According to hybrid DFT (HSE06), the point defect Xeᵢ⁰ in VCdCsCl₆ in P312, no. 149 (calculated in a cell of 27 atoms) (remark: doubtful) has a calculated widest gap near the Fermi level of 2.969 eV.
According to hybrid DFT (HSE06), the point defect P_S (site 3 of 3) in Zn₃CdS₃Te in Cm, no. 8 (1 of 12 replaced) has a calculated widest gap near the Fermi level of 0.660 eV, a calculated gap between filled and empty levels of 0.000 eV, a net spin moment of the cell of 1 μB and a largest spin moment on one atom of 0.205 μB.
At the hybrid DFT (HSE06) level, ZnMgS₂ in Pna2₁, no. 33 shows a calculated widest gap near the Fermi level of 3.976 eV and a calculated gap between filled and empty levels of 3.976 eV.
According to hybrid DFT (HSE06), AlBi₂LaO₆ in R3, no. 146 has a calculated widest gap near the Fermi level of 4.040 eV and a calculated gap between filled and empty levels of 4.040 eV.
At the DD-r²SCANH level, a neutral N vacancy in CsCdN3O6 in R3 (33-atom cell) shows a calculated widest gap near the Fermi level of 5.404 eV, a calculated gap between filled and empty levels of 5.404 eV, a net spin moment of the cell of 1 μB and a largest spin moment on one atom of 0.391 μB.
According to DFT (r2SCAN), the point defect Te_Si in hexagonal diamond silicon (1 of 72 replaced) has a calculated widest gap near the Fermi level of 0.289 eV and a calculated gap between filled and empty levels of 0.000 eV. As measured, undoped Si (4H, P63/mmc) has an optical gap of 1.2 eV (single crystal).
According to hybrid DFT (HSE06), a neutral P interstitial in Ga3PAs2 in Pm (24-atom cell) has a calculated widest gap near the Fermi level of 0.298 eV and a calculated gap between filled and empty levels of 0.000 eV.
At the r²SCAN+rVV10 level, the point defect F_O (next to 1 Zn) in ZnCoSr₂O₂Se₂ in Cm, no. 8 (1 of 8 replaced) shows a calculated widest gap near the Fermi level of 0.720 eV and a calculated gap between filled and empty levels of 0.000 eV.
According to DFT (PBEsol), the point defect Va_Se⁰ in a sheet of BiSeBr (bismuth selenobromide) (calculated in a cell of 36 atoms) has a calculated widest gap near the Fermi level of 0.962 eV and a calculated gap between filled and empty levels of 0.962 eV.
At the SOGGA level, the point defect Va_Ga⁰ (site 2 of 2) in Al₂Ga₃Sc₃N₈ in Cmm2, no. 35 (calculated in a cell of 32 atoms) (remark: doubtful: the moment doesn't fit the electron count, so bands are partly filled on this k-mesh) shows a calculated widest gap near the Fermi level of 1.004 eV and a calculated gap between filled and empty levels of 0.000 eV.
At the BLYP level, a neutral Bi-on-Y antisite in Y2BiSbO8 in Cmmm (24-atom cell) shows a calculated widest gap near the Fermi level of 1.425 eV and a calculated gap between filled and empty levels of 0.058 eV.
According to PBEsol+D3, CdCu₂SiS₂Te₂ in Fmm2, no. 42 has a calculated widest gap near the Fermi level of 0.208 eV and a calculated gap between filled and empty levels of 0.208 eV.